First-principles data

formula  case  theory  remark  result
hydrogenated amorphous silicon carbide (a-SiC:H, 42 at.% H, Si₄₀C₄₄H₆₀ cell)  reaction Si-C + HF → Si-F + H-C of one molecule with one Si-C bond, a single bond of length 1.9 Å selected for low TS energy, target Si bound to 4 C, departing C bound to 4 Si at 86°, 121° and 122° from the bond  PBE0-D3(BJ) on r²SCAN+rVV10 geometries  the glass is a bond-switching model  computed gap of the cell at Γ (before the molecule comes) 4.32 eV; computed gap of the cell at Γ (with the molecule beside it, before it reacts) 4.32 eV; computed gap of the cell at Γ (at the transition state) 4.30 eV; computed gap of the cell at Γ (in the product) 4.21 eV
SiBCN glass (H atomic fraction 8%, model stoichiometry Si₂₈B₂₄N₅₄C₈H₁₀)  reaction Si-N + NH3 → Si-NH2 + H-N of one molecule with one Si-N bond, at a typical 1.75 Å bond making Si–N–Si angles of 99° and 125°, target Si bonded to 4 N, leaving N to 3 Si  PBE0-D3(BJ) on r²SCAN+rVV10 geometries  the glass is a bond-switching model; this glass's gap and easiest reactions may be those of defects; the attacked bond doesn't fully break  computed gap of the cell at Γ (at the transition state) 3.78 eV
SiOCN glass (H atomic fraction 11%, model stoichiometry Si₄₀O₄₀N₁₈C₁₀H₁₄)  reaction Si-C + H2 → Si-H + H-C of one molecule with one Si-C bond, single site chosen for a low-energy product: bond length 1.98 Å, Si under attack with 3 O and 1 C neighbors, departing C with 2 H and 2 Si neighbors and angles to the bond of 101°, 102° and 140°  PBE0-D3(BJ) on r²SCAN+rVV10 geometries  the glass is a bond-switching model  computed gap of the cell at Γ (before the molecule comes) 6.46 eV; computed gap of the cell at Γ (with the molecule beside it, before it reacts) 6.50 eV; computed gap of the cell at Γ (at the transition state) 6.02 eV; computed gap of the cell at Γ (in the product) 6.58 eV
OSG network (SiCOH) of composition Si₂₇C₁₈O₄₅H₅₄ with 1.5 silicon atoms per CH3 group  reaction Si-CH3 + HF → Si-F + CH4 of one molecule with one Si-CH3 bond, 1.83 Å bond selected for a low-energy activated complex, first shell of 3 O and 1 C for the attacked Si, 3 H and 1 Si for the leaving C, Si–C–neighbor angles 109°, 110°, 113°  PBE0-D3(BJ) on r²SCAN+rVV10 geometries  the glass is a bond-switching model  computed gap of the cell at Γ (before the molecule comes) 7.91 eV; computed gap of the cell at Γ (with the molecule beside it, before it reacts) 7.86 eV; computed gap of the cell at Γ (at the transition state) 7.87 eV; computed gap of the cell at Γ (in the product) 7.86 eV
hydrogenated amorphous SiCN with 39 atomic percent hydrogen (simulated as Si₃₆N₂₂C₂₈H₅₄)  reaction Si-N + HBr → Si-Br + H-N of one molecule with one Si-N bond, at a representative 1.76 Å Si–N bond, attacked Si coordinated by 1 H, 1 N and 2 C, leaving N by 3 Si at 106° and 117° to the bond  PBE0-D3(BJ) on r²SCAN+rVV10 geometries  the glass is a bond-switching model  computed gap of the cell at Γ (before the molecule comes) 5.49 eV; computed gap of the cell at Γ (with the molecule beside it, before it reacts) 5.47 eV; computed gap of the cell at Γ (in the product) 5.58 eV
amorphous phase of HfO₂  reaction Hf-O + CH3OH → Hf-OCH3 + H-O of one molecule with one Hf-O bond, attack at Hf 6-fold coordinated by O, leaving O 3-fold coordinated by Hf at 106° and 140° to the reacting bond, one 2.25 Å bond chosen for low product energy  PBE0-D3(BJ) on r²SCAN+rVV10 geometries  a learned potential made the glass  computed gap of the cell at Γ (before the molecule comes) 6.44 eV
densified form of amorphous SiO₂  reaction Si-O + HF → Si-F + H-O of one molecule with one Si-O bond, attack on the Si of an SiO4 unit at one 1.65 Å bond chosen for a low saddle point, leaving O shared by 2 Si with a bridging angle of 124°  PBE0-D3(BJ) on r²SCAN+rVV10 geometries  the glass is a bond-switching model  computed gap of the cell at Γ (before the molecule comes) 8.19 eV; computed gap of the cell at Γ (with the molecule beside it, before it reacts) 7.93 eV; computed gap of the cell at Γ (at the transition state) 8.21 eV; computed gap of the cell at Γ (in the product) 8.07 eV
hydrogenated amorphous SiCN with 21 atomic percent hydrogen (simulated as Si₄₆N₃₂C₂₆H₂₈)  reaction Si-C + HF → Si-F + H-C of one molecule with one Si-C bond, single site chosen for a low-energy product: bond length 1.91 Å, Si under attack with 2 N and 2 C neighbors, departing C with 1 H and 3 Si neighbors and angles to the bond of 84°, 114° and 122°  r²SCAN+rVV10  the glass is a bond-switching model; this glass's gap and easiest reactions may be those of defects  computed gap of the cell at Γ (before the molecule comes) 1.75 eV; computed gap of the cell at Γ (with the molecule beside it, before it reacts) 1.72 eV; computed gap of the cell at Γ (at the transition state) 1.74 eV; computed gap of the cell at Γ (in the product) 1.89 eV
amorphous SiN:H containing 20 at.% hydrogen (modeled as Si₄₄N₆₂H₂₆)  reaction Si-H + HF → Si-F + H2 of one molecule with one Si-H bond, scissile bond 1.48 Å, one site picked for a low-lying TS, Si reaction center bound to H (1.48 Å), N (1.71 Å), N (1.76 Å) and N (1.79 Å), departing H bound to 1 Si  PBE0-D3(BJ) on r²SCAN+rVV10 geometries  the glass is a bond-switching model; the highest of 2 saddles; a higher saddle may lie on the way  computed gap of the cell at Γ (at the transition state) 5.27 eV
Si₂₂C₂₂O₃₃H₆₆ model of organosilicate glass (SiCOH) with a methyl-to-silicon ratio of 1  reaction Si-O + H2 → Si-H + H-O of one molecule with one Si-O bond, one bond chosen as representative, 1.63 Å long, coordination 3 O + 1 C at the attacked Si and 2 Si at the leaving O, angle at that O 148°  PBE0-D3(BJ) on r²SCAN+rVV10 geometries  the glass is a bond-switching model  computed gap of the cell at Γ (before the molecule comes) 7.66 eV; computed gap of the cell at Γ (with the molecule beside it, before it reacts) 7.73 eV; computed gap of the cell at Γ (at the transition state) 6.90 eV; computed gap of the cell at Γ (in the product) 7.60 eV
amorphous phase of HfSiO₄  reaction Si-O + H2O → Si-OH + H-O of one molecule with one Si-O bond, at a representative 1.61 Å Si–O bond, with the attacked Si coordinated by 4 O, and the leaving O by 1 Si and 2 Hf at 96° and 159° to that bond  PBE0-D3(BJ) on r²SCAN+rVV10 geometries  a learned potential made the glass; the attacked bond doesn't fully break  computed gap of the cell at Γ (at the transition state) 6.59 eV; computed gap of the cell at Γ (in the product) 6.71 eV
phosphosilicate glass with one P to eight Si (modelled as Si32P4O74)  reaction Si-O + H2O → Si-OH + H-O of one molecule with one Si-O bond, at one 1.63 Å bond picked for a low transition state, with the attacked Si bonded to 4 O, and the leaving O to 2 Si at an angle of 126° to the bond  PBE0-D3(BJ) on r²SCAN+rVV10 geometries  the glass is a bond-switching model  computed gap of the cell at Γ (before the molecule comes) 7.93 eV; computed gap of the cell at Γ (with the molecule beside it, before it reacts) 7.67 eV; computed gap of the cell at Γ (at the transition state) 7.71 eV; computed gap of the cell at Γ (in the product) 7.93 eV
amorphous Si2N2O  reaction Si-O + HBr → Si-Br + H-O of one molecule with one Si-O bond, at one 1.6 Å bond picked as typical, with the attacked Si bonded to 3 O and 1 N, and the leaving O to 2 Si at an angle of 145° to the bond  r²SCAN+rVV10  a learned potential made the glass; the attacked bond doesn't fully break  computed gap of the cell at Γ (at the transition state) 2.91 eV; computed gap of the cell at Γ (in the product) 3.33 eV